Simulation summary

Task: estimate the r2SCAN+rVV10 result for Pb substituting for Ge in FeGe2 (I4/mcm) (1 in 16).
Answer: electronic DOS in a window of about ±0.4 eV centered on the Fermi energy 0.412 states/eV per atom, spin polarization ratio near the Fermi energy -6.82 %, total magnetic moment per cell 14.92 μ_B and highest spin magnetic moment among all atomic sites 2.188 μ_B

Task: estimate the r²SCAN result for Na3B20 (Cmmm).
Answer: electronic DOS in a window of about ±0.4 eV centered on the Fermi energy 0.085 states/eV per atom

Task: estimate the mBEEF result for delafossite copper(I) ferrite.
Answer: electronic DOS in a window of about ±0.4 eV centered on the Fermi energy 0.227 states/eV per atom, spin polarization ratio near the Fermi energy -18.19 % and highest spin magnetic moment among all atomic sites 4.116 μ_B
When it is measured, the ordered moment is 4.4 μB (delafosite, for Fe).

Q: What does N12 give for YSc5SiSe3S2 (Cm, #8)?
A: The electronic DOS in a window of about ±0.4 eV centered on the Fermi energy is 0.471 states/eV per atom.

Task: estimate the GGA-PBEsol result for YTaN2 (R-3m, #166).
Answer: electronic DOS in a window of about ±0.4 eV centered on the Fermi energy 0.326 states/eV per atom

Task: estimate the LAK result for a neutral chromium vacancy (VCr) in TiTaCr4 (F-43m, #216) (24 atoms per supercell).
Answer: electronic DOS in a window of about ±0.4 eV centered on the Fermi energy 0.722 states/eV per atom

Task: estimate the optPBE-vdW result for Sc2IrCrO8 (Cmmm, #65).
Answer: electronic DOS in a window of about ±0.4 eV centered on the Fermi energy 0.442 states/eV per atom, spin polarization ratio near the Fermi energy 23.99 % and highest spin magnetic moment among all atomic sites 1.391 μ_B

Q: What does GGA-PBEsol give for substitutional yttrium on the calcium site (YCa) in CaNiO3 (R-3c, #167) (1 out of 8)?
A: The electronic DOS in a window of about ±0.4 eV centered on the Fermi energy is 0.627 states/eV per atom.

Q: What does AM05 give for a sheet of Hf2ZrTiTe8?
A: The electronic DOS in a window of about ±0.4 eV centered on the Fermi energy is 0.357 states/eV per atom.

Q: What does r²SCAN give for La4Ni3Sb8 (P-4m2, #115)?
A: The electronic DOS in a window of about ±0.4 eV centered on the Fermi energy is 0.533 states/eV per atom.

Task: estimate the r2SCAN+rVV10 result for MoPtNi4 (F-43m, #216).
Answer: electronic DOS in a window of about ±0.4 eV centered on the Fermi energy 0.945 states/eV per atom

Task: estimate the optB88-vdW result for substitutional mercury on the zinc site (HgZn) (site 1 of 3) in SrZn11 (I4_1/amd, #141) (1 out of 22).
Answer: electronic DOS in a window of about ±0.4 eV centered on the Fermi energy 0.193 states/eV per atom